Computed values

LDA gives cubic Heusler Mn3Ga (under 6 GPa pressure) a total magnetic moment per atom of 0.03 μB/atom. In the lab, Mn3Ga (cubic D0_3, Fm-3m) shows a saturation moment per atom of 0.133 μB (film, 300 K, on V-buffered MgO, possible atomic disorder). rev-vdW-DF2+SOC predicts that H2Mn2O3 (#164) (remark: not the ground state) has a total magnetic moment per atom of 1.43 μB/atom. optPBE-vdW gives CrBiTe2 (#166) a total magnetic moment per atom of 0.00 μB/atom. r2SCAN gives UCoSb (#216) (remark: doubtful) a total magnetic moment per atom of 0.67 μB/atom. PBEsol predicts that FePd2Co5 (I4/mmm) (at 1.5 GPa) has a total magnetic moment per atom of 1.45 μB/atom. WC gives MnCo4Ni4 (#139) a total magnetic moment per atom of 1.36 μB/atom. MS1 predicts that UFe2P2 (#129) (+0.5% (001) biaxial strain) has a total magnetic moment per atom of 0.04 μB/atom. PBEsol+U gives EuCu2Al3 (#191) a total magnetic moment per atom of 1.17 μB/atom. PBEsol gives ZrSnMoO6 (#8) a total magnetic moment per atom of 0.21 μB/atom. r2SCAN predicts that K2FeRuO6 (#160) (-1% uniaxial deformation along [0001]) has a total magnetic moment per atom of 0.18 μB/atom. LDA gives MnFePtNi9 (#99) a total magnetic moment per atom of 0.94 μB/atom. MGGAC gives WV3S2Se6 (#156) a total magnetic moment per atom of 0.25 μB/atom.